Simulation summary

When a (010)-oriented surface of GdCoGe (Pnma) is calculated with PET-MAD, the transition-state energy for splitting NH3 by a learned potential, which relaxed the structures is -0.55 eV, the adsorption energy of whole NH3 by a learned potential, which relaxed the structures is -1.25 eV and the energy of NH3's fragments side by side by a learned potential, which relaxed the structures is -1.74 eV.

We ran PET-MAD on a (110)-oriented surface of Na$_2$CaMg (P4mm) and found that its transition-state energy for splitting NH3 by a learned potential, which relaxed the structures is 0.20 eV, its adsorption energy of whole NH3 by a learned potential, which relaxed the structures is -0.82 eV and its energy of NH3's fragments side by side by a learned potential, which relaxed the structures is -1.82 eV.

We ran PET-MAD on a (0001)-oriented surface of Er$_2$CuP$_2$ (P6$_3$/mmc) and found that its transition-state energy for splitting NH3 by a learned potential, which relaxed the structures is -0.44 eV, its adsorption energy of whole NH3 by a learned potential, which relaxed the structures is -0.94 eV and its energy of NH3's fragments side by side by a learned potential, which relaxed the structures is -3.09 eV.

When a (001)-oriented surface of La$_2$CoGe (Pmmn) is calculated with PET-MAD, the transition-state energy for splitting NH3 by a learned potential, which relaxed the structures is 0.13 eV, the adsorption energy of whole NH3 by a learned potential, which relaxed the structures is -0.65 eV and the energy of NH3's fragments side by side by a learned potential, which relaxed the structures is -0.52 eV.

We ran PET-MAD on the (210) surface of NbCoP (Pnma) and found that its transition-state energy for splitting NH3 by a learned potential, which relaxed the structures is 0.35 eV, its adsorption energy of whole NH3 by a learned potential, which relaxed the structures is -1.16 eV and its energy of NH3's fragments side by side by a learned potential, which relaxed the structures is -0.98 eV.